Simulation summary

According to vdW-DF-cx, strontium iridium oxide (Sr2IrO3) (space group Immm) has a mean density of states in a window of roughly ±0.2 eV centred on EF of 0.266 states/eV per atom.

At the HISS level, the (100) facet of BaPdInSn2 intermetallic (space group I4mm) (4.8 Å thick film) (remark: doubtful) shows a mean density of states in a window of roughly ±0.2 eV centred on EF of 0.324 states/eV per atom.

According to r2SCAN, the (110) facet of Ta3Mo8 intermetallic (space group C2/m) (8.3 Å thick film) has a mean density of states in a window of roughly ±0.2 eV centred on EF of 0.734 states/eV per atom.

According to BEEF-vdW, the (0001) facet of Pt3Zn2 intermetallic (space group R-3m) (10.6 Å thick film) has a mean density of states in a window of roughly ±0.2 eV centred on EF of 0.514 states/eV per atom.

At the HSE06 level, the (110) surface of Ti3Nb2Ru5 (space group P4/mmm) (4.3 Å film) (remark: doubtful) shows a mean density of states in a window of roughly ±0.2 eV centred on EF of 0.465 states/eV per atom.

At the PBEsol level, a (100)-oriented film of FeNi4 intermetallic (around 7 Å thick, {211} surface in the parent cubic setting) shows a mean density of states in a window of roughly ±0.2 eV centred on EF of 1.404 states/eV per atom, a spin polarisation of the electronic states near the Fermi level of -75.85 % and a highest spin moment of any atom of 2.744 Bohr magnetons.

At the r2SCAN-L level, a (100)-oriented film of TiNb2Ga2 intermetallic (film thickness ~14 Å, plane indexed on the ordered lattice) (remark: doubtful: the cells may be in different spin or electronic states, so their differences needn't come from the stated change) shows a mean density of states in a window of roughly ±0.2 eV centred on EF of 0.968 states/eV per atom.

At the PBEsol level, the (110) facet of AgIn4 intermetallic (space group I4/m) (19.5 Å thick film) (remark: doubtful: the k-mesh, or the interpolation on it, may be too coarse) shows a mean density of states in a window of roughly ±0.2 eV centred on EF of 0.439 states/eV per atom.

According to HSE06, the (010) surface of Ba6NO3F2 (space group C2/m) (11.7 Å film) has a mean density of states in a window of roughly ±0.2 eV centred on EF of 0.305 states/eV per atom.

According to SOGGA, the (11-20) facet of TaWMo4Al2 intermetallic (space group R-3m) (11.1 Å thick film) (remark: doubtful) has a mean density of states in a window of roughly ±0.2 eV centred on EF of 1.004 states/eV per atom.

According to r2SCAN+rVV10, the (001) facet of CoCu3Sn6 intermetallic (space group P21/c) (4.6 Å thick film) has a mean density of states in a window of roughly ±0.2 eV centred on EF of 0.586 states/eV per atom.

At the r2SCAN+rVV10+SOC level, the (010) facet of vanadium tungsten molybdenum silicide (VWMo2Si8) (space group Cmm2) (7.8 Å thick film) shows a mean density of states in a window of roughly ±0.2 eV centred on EF of 0.524 states/eV per atom.

At the PBEsol+SOC level, VIrAl2 intermetallic (space group Fm-3m) shows a mean density of states in a window of roughly ±0.2 eV centred on EF of 0.539 states/eV per atom, a highest spin moment of any atom of 2.123 Bohr magnetons and a max. abs. orbital moment on a single atom of 0.040 Bohr magnetons.

At the SCAN+rVV10 level, TiVSn (space group I4/mmm) shows a mean density of states in a window of roughly ±0.2 eV centred on EF of 0.634 states/eV per atom.

At the r2SCAN+D3(BJ) level, the (10-10) surface of Mg3CuAl3Ge2 (space group P-62m) (11.6 Å film) shows a mean density of states in a window of roughly ±0.2 eV centred on EF of 0.245 states/eV per atom.

At the LDA level, the (010) facet of TiNiSi-type CoMnGe (3.7 Å thick film) shows a mean density of states in a window of roughly ±0.2 eV centred on EF of 0.892 states/eV per atom, a spin polarisation of the electronic states near the Fermi level of -48.59 % and a highest spin moment of any atom of 3.710 Bohr magnetons.

According to MS1, the (110) facet of yttrium copper silicide (Y3Cu4Si2) (space group C2/m) (7.6 Å thick film) has a mean density of states in a window of roughly ±0.2 eV centred on EF of 0.604 states/eV per atom.

At the PBEsol level, the (10-11) facet of V7Co6 intermetallic (space group R-3m) (11.9 Å thick film) shows a mean density of states in a window of roughly ±0.2 eV centred on EF of 1.464 states/eV per atom.

At the r2SCAN+D3(BJ)-ATM level, the (110) surface of Mg2RhAu (space group P4/mmm) (6.9 Å film) shows a mean density of states in a window of roughly ±0.2 eV centred on EF of 0.408 states/eV per atom.

At the LDA level, the (10-10) facet of Ca3PtAl3Sn2 intermetallic (space group P-62m) (12.5 Å thick film) shows a mean density of states in a window of roughly ±0.2 eV centred on EF of 0.509 states/eV per atom.

According to HSE06, the (0001) facet of Ti3AsSe3 (space group P63/m) (8.8 Å thick film) has a mean density of states in a window of roughly ±0.2 eV centred on EF of 0.650 states/eV per atom.

According to PBEsol, the (10-11) surface of Au4InGa2 (space group R-3m) (10.9 Å film) has a mean density of states in a window of roughly ±0.2 eV centred on EF of 0.329 states/eV per atom.

At the r2SCAN level, Ir8In (space group I4/mmm) shows a mean density of states in a window of roughly ±0.2 eV centred on EF of 1.114 states/eV per atom.

At the PBEsol level, TiW3 intermetallic (space group R-3m) shows a mean density of states in a window of roughly ±0.2 eV centred on EF of 0.871 states/eV per atom and an average electron speed at the Fermi level of 4.806 10⁵ m/s.